First-principles data

Q: What does transition-state theory on ωB97M-V//r2SCAN+rVV10 give for (tert-butyl)phosphine adsorbed on amorphous HfO2 with 6.7 OH per nm² (1.19 nm² cell, gas at 10 Pa) (remark: not checked against measurements; one patch of a glass that a learned potential made)?
A: The log10 of the equilibrium fractional coverage by the intact molecule, ignoring reactions (250 °C) is -3.4.

Q: What does transition-state theory on r2SCAN+rVV10 give for tricarbonyl(cycloheptatriene)molybdenum adsorbed on a full inhibitor layer of ethanol (bound by EtOH → C2H5O* + ½ H2; 5.9 per nm²) on bare molybdenum(110) (1.54 nm² periodic slab, gas held at 10 Pa) (remark: not checked against measurements; it binds more strongly between the inhibitors; with estimated vibrations)?
A: The log10 of the equilibrium fractional coverage by the intact molecule, ignoring reactions (250 °C) is -9.4.

Q: What does transition-state theory on r2SCAN+rVV10 give for (2,4-dimethylpentadienyl)(ethylcyclopentadienyl)ruthenium adsorbed on a full inhibitor layer of bis(dimethylamino)dimethylsilane (bound by SiMe2(NMe2)2 + H* → SiC4H12N* + C2H7N; 2.1 per nm²) on amorphous SiO2 with 4.1 OH per nm² (1.45 nm² cell, gas at 10 Pa) (remark: not checked against measurements; one patch of a glass that a learned potential made; the slab has a lower form; with estimated vibrations)?
A: The log10 of the equilibrium fractional coverage by the intact molecule, ignoring reactions (250 °C) is -8.1.

Q: What does transition-state theory on r2SCAN+rVV10 give for tricarbonyl(2,3-dimethylbutadiene)ruthenium adsorbed on a full inhibitor layer of acetylacetone (enol) (bound by Hacac → C5H7O2* + ½ H2; 3.4 per nm²), less one molecule per cell, on clean TiN(100) surface (1.78 nm² periodic slab, gas held at 10 Pa) (remark: not checked against measurements; its electronic state is in doubt; with estimated vibrations)?
A: The log10 of the equilibrium fractional coverage by the intact molecule, ignoring reactions (250 °C) is -10.9.

Task: estimate the transition-state theory on rev-vdW-DF2//r2SCAN+rVV10 result for tetrakis(tert-butoxo)hafnium adsorbed on a full inhibitor layer of acetylacetone (enol) (bound by Hacac → C5H7O2* + ½ H2; 2.5 per nm²), less one molecule per cell, on bare ruthenium(0001) (1.57 nm² periodic slab, gas held at 10 Pa) (remark: not checked against measurements; with estimated vibrations).
Answer: log10 of the equilibrium fractional coverage by the intact molecule, ignoring reactions (250 °C) -7.8

Task: estimate the transition-state theory on optB88-vdW//r2SCAN+rVV10 result for HfCl4 adsorbed on a full inhibitor layer of butylphosphonic acid (bound by BuPO3H2 → PC4H10O3* + ½ H2; 5.4 per nm²), less one molecule per cell, on bare tungsten(110) (1.48 nm² periodic slab, gas held at 10 Pa) (remark: not checked against measurements; the adsorbed precursor has a lower state, perhaps behind a barrier; the reference layer relaxed to a lower form; with estimated vibrations).
Answer: log10 of the equilibrium fractional coverage by the intact molecule, ignoring reactions (250 °C) -7.2

Task: estimate the transition-state theory on HSE06-D3(BJ)//r2SCAN+rVV10 result for HfCl4 adsorbed on a full inhibitor layer of ethanol (bound by EtOH + OH* → C2H5O* + H2O; 4.1 per nm²), less one molecule per cell, on amorphous TiO2 with 4.1 OH/nm² (1.46 nm² periodic slab, gas held at 10 Pa) (remark: not checked against measurements; one patch of a glass that a learned potential made; with estimated vibrations).
Answer: log10 of the equilibrium fractional coverage by the intact molecule, ignoring reactions (250 °C) 0.0

Task: estimate the transition-state theory on ωB97M-V//r2SCAN+rVV10 result for tetrakis(dimethylamido)hafnium adsorbed on a full inhibitor layer of HCOOH (bound by HCOOH + NH2* → CHO2* + NH3; 4.3 per nm²) on amorphous Si3N4 with 4.3 NH2 and 4.3 NH per nm² (1.16 nm² cell, gas at 10 Pa) (remark: not checked against measurements; one patch of a glass that a learned potential made; the slab has a lower form; with estimated vibrations).
Answer: log10 of the equilibrium fractional coverage by the intact molecule, ignoring reactions (250 °C) -7.1

Task: estimate the transition-state theory on r2SCAN+rVV10 result for WCl5 adsorbed on a full inhibitor layer of (dimethylamino)trimethylsilane (bound by SiMe3(NMe2) + H* → SiC3H9* + C2H7N; 2.7 per nm²), less one molecule per cell, on amorphous Al2O3 with 7.2 OH/nm² (1.11 nm² periodic slab, gas held at 10 Pa) (remark: not checked against measurements; one patch of a glass that a learned potential made; the slab has a lower form; with estimated vibrations).
Answer: log10 of the equilibrium fractional coverage by the intact molecule, ignoring reactions (400 °C) -3.4

Task: estimate the transition-state theory on rev-vdW-DF2//r2SCAN+rVV10 result for HfCl4 adsorbed on a full inhibitor layer of acetic acid (bound by AcOH → C2H3O2* + H*; 3.2 per nm²) on bare C54-phase TiSi2(001) (1.57 nm² periodic slab, gas held at 10 Pa) (remark: not checked against measurements; the slab has a lower form; with estimated vibrations).
Answer: log10 of the equilibrium fractional coverage by the intact molecule, ignoring reactions (250 °C) -0.5

Q: What does transition-state theory on rev-vdW-DF2//r2SCAN+rVV10 give for MoCl5 adsorbed on a full inhibitor layer of (dimethylamino)trimethylsilane (bound by SiMe3(NMe2) + H* → SiC3H9* + C2H7N; 3.0 per nm²), less one molecule per cell, on hydroxylated monoclinic ZrO2(-111), with 4.5 bridging OH per nm² (1.33 nm² cell, gas at 10 Pa) (remark: not checked against measurements; with estimated vibrations)?
A: The log10 of the equilibrium fractional coverage by the intact molecule, ignoring reactions (400 °C) is -2.1.

Task: estimate the transition-state theory on optB88-vdW//r2SCAN+rVV10 result for bis(ethylcyclopentadienyl)ruthenium adsorbed on a full inhibitor layer of ethanol (bound by EtOH → C2H5O* + ½ H2; 4.7 per nm²) on bare copper(111) (1.48 nm² periodic slab, gas held at 10 Pa) (remark: not checked against measurements; with estimated vibrations).
Answer: log10 of the equilibrium fractional coverage by the intact molecule, ignoring reactions (250 °C) -8.0